an orthorhombic Sc$_2$S$_3$ (001)/tetragonal CuGaS$_2$ (110) heterostructure was studied in r2SCAN+rVV10 with HSE06 band edges, where its valence band step from CuGaS$_2$ to Sc$_2$S$_3$ equals -0.681 eV and its conduction band step from CuGaS$_2$ to Sc$_2$S$_3$ equals -0.933 eV.
Within r2SCAN+rVV10 with HSE06 band edges, a tetragonal SnO$_2$ (101)/TiO$_2$ (101) (P4$_2$/mnm) heterostructure, fit 3 is found to have a valence band step from TiO$_2$ to SnO$_2$ of -0.526 eV and a conduction band step from TiO$_2$ to SnO$_2$ of -1.05 eV.
an orthorhombic CaTiO$_3$ (010)/monoclinic HfS$_3$ (001) heterostructure was studied in r2SCAN+rVV10 with HSE06 band edges, where its valence band step from HfS$_3$ to CaTiO$_3$ equals -0.605 eV and its conduction band step from HfS$_3$ to CaTiO$_3$ equals 1.38 eV.
Within r2SCAN+rVV10 with HSE06 band edges, a rhombohedral Sb$_2$Te$_2$Se (0001)/scheelite-type CaZnF$_4$ (112) heterostructure is found to have a valence band step from CaZnF$_4$ to Sb$_2$Te$_2$Se of 5.05 eV and a conduction band step from CaZnF$_4$ to Sb$_2$Te$_2$Se of -2.57 eV.
Within r2SCAN+rVV10 with HSE06 band edges, a cubic CaTe (100)/zircon-type CaCrO$_4$ (110) heterostructure is found to have a valence band step from CaCrO$_4$ to CaTe of 3.49 eV and a conduction band step from CaCrO$_4$ to CaTe of 1.96 eV.
a trigonal HfSe$_2$ (0001)/tetragonal ZnCN$_2$ (110) heterostructure was studied in r2SCAN+rVV10 with HSE06 band edges, where its valence band step from ZnCN$_2$ to HfSe$_2$ equals 1.06 eV and its conduction band step from ZnCN$_2$ to HfSe$_2$ equals -2.86 eV.
a cubic K$_2$SnCl$_6$ (100)/orthorhombic SrCO$_3$ (101) heterostructure was studied in r2SCAN+rVV10 with HSE06 band edges, where its valence band step from SrCO$_3$ to K$_2$SnCl$_6$ equals -0.655 eV and its conduction band step from SrCO$_3$ to K$_2$SnCl$_6$ equals -3.36 eV.
a trigonal SrMg$_2$Sb$_2$ (10$\bar{1}$1)/hexagonal MoSe$_2$ (0001) heterostructure was studied in r2SCAN+rVV10 with HSE06 band edges, where its valence band step from MoSe$_2$ to SrMg$_2$Sb$_2$ equals 1.05 eV and its conduction band step from MoSe$_2$ to SrMg$_2$Sb$_2$ equals 0.946 eV.